Simulation summary

Lu2NiZn (Amm2) by DFT-HSE06 => volume 20.6 Å³/atom
HgMg2Te4Zn (Pmm2), +1.6% biaxial strain parallel to (100) by DFT-PBEsol => energy relative to the unstrained cell 3.521 meV/atom, mean in-plane stress, positive in tension 1.092 GPa